r2SCAN ΔSCF run on TiN(001)/m-HfO2(010)/TiN(001) stack, Ti atom (bonded to 1 O at 2.04 Å, 1 C at 2.07 Å and 4 N at 2.08 to 2.26 Å; bonded to the added C; in the electrode's outer plane) at C on N's site (in the electrode's outer plane) in a stack (remark: atoms' shifts narrowly missed their lab check; one small model of the interface; the stack has a lower, rebuilt form) finished: Ti 2p core-level shift (CLS) referenced to the same atom in the defect-free cell = -0.08 eV
LAK ΔSCF on r2SCAN geometries run on m-ZrO2(010) with TiN(001) top and bottom electrodes and 5.5 additional O atoms per nm², Ti atom (bonded to 5 N at 2.04 to 2.33 Å, 1 O at 2.12 Å and 1 Cl at 2.48 Å; bonded to the added Cl; in the electrode's outer plane) at interstitial Cl (2.3 Å into the monoclinic ZrO2(010) from the electrode's outer plane) in a stack (remark: atoms' shifts narrowly missed their lab check; one small model of the interface) finished: Ti 2p core-level shift (CLS) referenced to the same atom in the defect-free cell = -0.02 eV